Simulation summary

PET-OMat-S (machine-learned potential) gives B2 FeV (under biaxial strain of -1.5% in the (001) plane, other dimensions fixed) a strain-induced change in total energy of 7.399 meV atom⁻¹ and an avg. in-plane stress (+ = tension) of -6.857 GPa. CHGNet 0.3.0 (machine-learned potential) gives AgCrSe2 (silver chromium diselenide) [R3m] (under biaxial strain of +1% in the (0001) plane, other dimensions fixed) a strain-induced change in total energy of 1.346 meV atom⁻¹ and an avg. in-plane stress (+ = tension) of 0.980 GPa.